DFT results

| compound | system | method | remark | result |
|---|---|---|---|---|
| pristine Rh(111) | Cl atom (bonded to 3 Rh of the surface) of the adsorbed product of the step AlCl3 → AlCl2* + Cl*, coverage 1.01 per nm² | r2SCAN ΔSCF on r2SCAN+rVV10 geometries | not checked against measurements; the product may have lower forms | Cl 2p3/2 CLS vs. Al-bonded Cl in gas-phase AlCl3 (WF of the adsorbate-free surface added) -2.73 eV; initial-state term of ΔEB(Cl 2p3/2) relative to Cl attached to Al in AlCl3 gas, after adding the work function Φ of the adsorbate-free surface 0.98 eV; Cl 2p3/2 BE shift due to final-state effects, referenced to Cl bound to Al in AlCl3 vapor (WF of the adsorbate-free surface added to the BE) -3.71 eV |
| amorphous InGaZnO4 surface at a coverage of 6.9 OH per nm² | Cl atom (bonded to Al; accepting an H bond from O; one of 2 alike) of intact adsorbed AlCl3, coverage 0.86 per nm² | PBEsol ΔSCF on r2SCAN+rVV10 geometries | not checked against measurements; one small patch, and a learned potential made the glass; the surface is metastable, as it has a lower form; a bond of the surface opens | Cl 2p3/2 core-level shift with respect to Al-bound Cl in gaseous AlCl3 -2.54 eV |